Computed values

We ran SevenNet-0 (machine-learned potential) on a neutral Fe-on-Nb antisite in NbFeNiGa (space group I-4m2) (32-atom cell, from the pure elements) (remark: doubtful: it relaxed to a cell whose proportions differ from the given one's by over 8%) and found that its formation energy is 0.96 eV.

We ran r²SCAN+rVV10 on a neutral vacancy on the nickel sublattice in orthorhombic Sc₂NiAl (space group No. 25) (32 atoms per supercell, pure elements as reference) and found that its formation energy is 1.61 eV.

We ran r²SCAN on neutral lanthanum on the tantalum site in tetragonal LaTa₂Ir₂ (space group No. 139) (25 atoms per supercell, pure elements as reference) and found that its formation energy is 1.17 eV.

We ran BLYP on a neutral interstitial fluorine atom in tetragonal ordered In₀.₂₅Ga₀.₇₅N (space group No. 121) (32 atoms per supercell, pure elements as reference) (remark: doubtful: it includes the strain energy of another functional's geometry) and found that its formation energy is 1.61 eV.

We ran r²SCAN on a neutral vacancy on the hafnium sublattice (18-fold site) in hexagonal Hf₂Co₁₂Si₇ (space group No. 174) (42 atoms per supercell, pure elements as reference) (remark: doubtful: the cells may be in different spin or electronic states, so their differences needn't come from the stated change) and found that its formation energy is 4.07 eV.

When a neutral vacancy on the strontium sublattice in orthorhombic SrCaCuGe₂Si (space group No. 69) (24 atoms per supercell, pure elements as reference) is calculated with r²SCAN, the formation energy is 3.53 eV.

When neutral gallium on the yttrium site in tetragonal Y₂PtCu₄Ga₃ (space group No. 115) (30 atoms per supercell, pure elements as reference) is calculated with BEEF-vdW (remark: doubtful: it includes the strain energy of another functional's geometry), the formation energy is 2.66 eV.

When neutral palladium on the gallium site in tetragonal Ba₂RhPdGa (space group No. 129) (30 atoms per supercell, pure elements as reference) is calculated with r²SCAN+SOC (remark: doubtful: it includes the strain energy of another functional's geometry), the formation energy is 1.63 eV.

We ran GGA-PBEsol on neutral magnesium on the zinc site (site 2 of 4) in trigonal Mg₃Zn₈Sn (space group No. 156) (36 atoms per supercell, pure elements as reference) and found that its formation energy is 0.11 eV.

When a neutral interstitial lithium atom in trigonal ZrSiC₂ (space group No. 156) (36 atoms per supercell, pure elements as reference) is calculated with r²SCAN+D3(BJ), the formation energy is 0.59 eV.

When neutral yttrium on the platinum site (site 4 of 4) in tetragonal Y₂Pt₉Ag (space group No. 123) (24 atoms per supercell, pure elements as reference) is calculated with MACE-MPA-0 (machine-learned potential), the formation energy is -1.92 eV.

We ran MACE-MPA-0 (machine-learned potential) on a neutral Cr vacancy in Cr2GaC (space group R-3m) (28-atom cell, from the pure elements) and found that its formation energy is 2.16 eV.